Computed values

Al vacancy near the SiO2/polar-Al0.25Ga0.75N interfaces, 3.9 Å into the Al0.25Ga0.75N from interface 2, the N face, (000-1), of Al0.25Ga0.75N against SiO2, at a site bonded to 4 N / DFT (r2SCAN) (remark: one site in one model; not converged with the cell's size; the same calculation in HSE06 missed its lab check) / Fermi level position above the Al0.25Ga0.75N VBM where the stable charge state changes between 0 and -2 1.20 eV